Simulation summary

According to r2SCAN meta-GGA, K<sub>2</sub>CeO<sub>3</sub> (C2/m) has a volumetric mass density of 4.21 g/cc, a decomposition energy (negative if stable) of -122 meV/atom and a cohesive energy of the solid of 5.01 eV atom⁻¹.